Computed values

tetragonal BaMn₂As₂ (space group I4/mmm, #139), NSP calculation / rSCAN / average DOS within approximately ±0.4 eV of the Fermi level: 1.179 states/eV per atom